DFT results

- NaBaBO3 (C2/m): r²SCAN bulk modulus K 73 GPa
- Nb4O5 (P42/nmc): r²SCAN bulk modulus K 247 GPa
- cubic SrMn7O12: r²SCAN bulk modulus K 209 GPa
- delta-dinickel silicide: r²SCAN bulk modulus K 215 GPa; vs measured: bulk modulus 147 GPa (orthorhombic Pbnm, x-ray diffraction)
- PbY2O2 (I4/mmm, No. 139): r²SCAN bulk modulus K 66 GPa
- zinc-blende cadmium monosulfide (F-43m, No. 216): r²SCAN bulk modulus K 60 GPa; vs measured: CdS (P63mc): bulk modulus 61.5 GPa
- LiCu2AsS4 (I-42m, No. 121): r²SCAN bulk modulus K 62 GPa
- GdHfF7 (P21, No. 4): r²SCAN+rVV10 bulk modulus K 31 GPa